Calculated properties

Formula & System & Method & Remark & Calculated energy gap of the pure host crystal [eV] \\
\hline
heavily Te-doped Si3Ge (P-4m2) with 1.04% substitution on the Si sublattice (3.8×10²⁰ cm⁻³) & ordered alloy, charge-neutral dopants repeated periodically, Si_2Ge_2-coordinated site, cell at the pristine-host r2SCAN lattice, site symmetry mm2 (C2v), spin-orbit omitted & HSE06 on r²SCAN geometries & not checked against measurements & 0.905 \\
cubic SrTiO3 (Pm-3m) with H at 1.23% of the O positions and a dopant density of 6.2 × 10²⁰ /cm³ & periodic charge-neutral doping, pristine r2SCAN lattice constants, SOC not included & r2SCAN meta-GGA & not checked against measurements & 2.279 \\